| Crystal | System | Functional | Remark | Result |
|---|---|---|---|---|
| isolated neutral Na–S atom pair | lowest electronic state found, relative to the separate atoms | scalar-relativistic MP2 | not checked against measurements | interaction energy at a separation of 0.125 Å 9076.0 eV; interaction energy at a separation of 0.15 Å 6691.9 eV; interaction energy at a separation of 0.2 Å 3941.0 eV; interaction energy at a separation of 0.25 Å 2478.6 eV; interaction energy at a separation of 0.3 Å 1648.6 eV; interaction energy at a separation of 0.35 Å 1156.0 eV |
| gaseous SCl3 | name: sulfur trichloride | CCSD(T)//ωB97X-D3(BJ) | not checked against measurements | VIE 9.35 eV; vertical electron affinity EA_v 2.80 eV; VDE of the anion 4.39 eV |
| the first transition state in the aqueous cleavage of the Si-O bond of Si(OH)3-OSi(OH)3 (a cluster model of SiO2) by HF with HCl | 3 further explicit waters, etchant at 1 mol/L, its parts already together, associative path; at this point: Si-F forms and H transfer | ωB97M-V/SMD//B3LYP-D4 | - | Si-O Wiberg bond order (bond to the leaving group) 0.68; IAO charge on the central Si atom 1.92 e; leaving-oxygen IAO charge -1.02 e; Si-F Wiberg bond order (forming bond) 0.24 |
| 4H-carborundum | Co<sub>Si</sub> defect, 4H polytype, charge -2, spin 3/2, on the hexagonal site of Si, about C3v symmetry | PBEsol on HSE06 geometries | - | total carbon spin population 0.69 electrons; total cobalt spin population 2.02 electrons; total silicon spin population 0.30 electrons |
| interstitial N at the coincidence interface of Si-terminated CoSi2(111) with bcc Ta(110) | one solute atom per 1.22 nm², matched at 5:8 surface cells, rotated by 24.7°, Ta strained by 0.5% and -1.5% | DFT-r2SCAN | this method missed its lab check; an idealized interface, with no sites tried inside the Ta; the conductor would break within itself first | change in ideal work of separation per segregant atom, Rice-Wang thermodynamic model, segregant on the CoSi<sub>2</sub> fracture surface (negative if embrittling) 2.51 eV; segregation-induced change in W<sub>sep</sub> per unit area (solute staying on the CoSi<sub>2</sub> fracture surface) 0.33 J m-2 |
| amorphous Ga-Zn-O with Ga:Zn = 1:1 | O atom (bonded to 3 Ga; 2.99 Å from the defect) at an O vacancy (charge +2; the missing O was bonded to 2 Ga and 2 Zn; nearest metals Ga at 1.8 Å, Ga at 2.4 Å, Zn at 2.5 Å, Zn at 2.8 Å and Zn at 2.8 Å) | DFT-r2SCAN | such values missed their lab check; a learned potential made the glass; includes a lasting rearrangement of the glass | ¹⁷O quadrupole coupling constant (C_Q) 5.65 MHz; EFG asymmetry parameter η 0.50 |
| pristine Ru(0001) | reaction [C2H2O2]H* + RuO4 → [C2H2O2]ORuO2(OH)* at a full inhibitor layer of acetic acid (bound by AcOH → C2H3O2* + ½ H2; 7.6 per nm²), 1.57 nm² cell, gas at 10 Pa | transition-state theory on r²SCAN+rVV10 | not checked against measurements; each molecule is taken to wait as the bound ion; from a constrained structure, not a true saddle; with estimated vibrations | common logarithm of the rate coefficient for the reverse process (per second) at 250 °C -0.2 |
| (10-10) surface of GaN with one NH<sub>2</sub> group bound to each outermost gallium atom and one hydrogen atom to each outermost nitrogen atom | O atom (in ClMoO2; bonded to Mo) of the adsorbed product of the step N-H* + MoO2Cl2 → N-MoO2Cl* + HCl, coverage 1.01 per nm² | PBEsol ΔSCF on r²SCAN+rVV10 geometries | its lab check passed, but had no case like this; the product may have lower forms; less sure, as electrons probably drifted into a level that the hole pulls down | BE(O 1s) relative to E<sub>vac</sub> of the surface prior to adsorption (single-line experimental calibration) 534.81 eV |